Computed values

Q: What does HSE06 give for Bi4SnSiO10 (Cm)?
A: The theoretical band gap is 3.53 eV.